Simulation summary

Within rVV10, AlSiTe3 (#162) is found to have a softest optical mode frequency at q = 0 (negative if unstable) of 58.90 1/cm.
Within SevenNet-0 (machine-learned potential), Ti2GeN (#166) is found to have a softest optical mode frequency at q = 0 (negative if unstable) of 98.92 1/cm.
La2Sr2O2S3 (#12) was studied in r2SCAN, where its softest optical mode frequency at q = 0 (negative if unstable) equals 76.67 1/cm, its ⟨ε_∞⟩ equals 4.309 and its direction-averaged n(0) equals 2.076.
Within PBEsol, Pt2Mo (#71) (-1.6% biaxial strain in the (100) plane) is found to have a softest optical mode frequency at q = 0 (negative if unstable) of 116.9 1/cm.
Ga2Pt2ScSr (#164) was studied in PBEsol, where its softest optical mode frequency at q = 0 (negative if unstable) equals 63.68 1/cm, its phonon contribution to the basal-plane electrical resistivity at room temperature equals 18.27 μΩ cm, its e-ph resistivity at room temperature (I ∥ c) equals 60.98 μΩ cm, its e-ph coupling constant equals 0.433 and its electronic MFP λ_e (T = 300 K) equals 5.858 nm.
Within MACE-MPA-0 (machine-learned potential), Sc4NSe3 (#65) is found to have a softest optical mode frequency at q = 0 (negative if unstable) of 93.13 1/cm.
ZnS (#156) was studied in r2SCAN, where its softest optical mode frequency at q = 0 (negative if unstable) equals 33.87 1/cm.
Hf2Mn (I4/mmm) (on the lattice of Ta2Mn) was studied in HSE06, where its softest optical mode frequency at q = 0 (negative if unstable) equals 117.6 1/cm.
Within r²SCAN+D3(BJ), TaSe2 (#166) (+2% biaxial strain in the (0001) plane) is found to have a softest optical mode frequency at q = 0 (negative if unstable) of 147.5 1/cm.
Within rVV10, Pb2GeSSe5 (#156) (on the lattice of Sn2GeSSe5) is found to have a softest optical mode frequency at q = 0 (negative if unstable) of -28.57 1/cm.
Ta2TiC2 (#71) was studied in PBEsol, where its softest optical mode frequency at q = 0 (negative if unstable) equals 156.8 1/cm.
Cu8Ir (#139) (-1.5% uniaxial strain along [110]) was studied in r2SCAN, where its softest optical mode frequency at q = 0 (negative if unstable) equals 123.1 1/cm.